Computed values

When BaSr$_2$S$_3$ (P$\bar{3}$m1, no. 164) is calculated with DFT-LDA, the ΔH$_f$ is -2.28 eV/atom.
We ran r2SCAN meta-GGA on AlHCl (I4/mmm, no. 139) and found that its cell volume per atom is 26.8 Å^3/atom.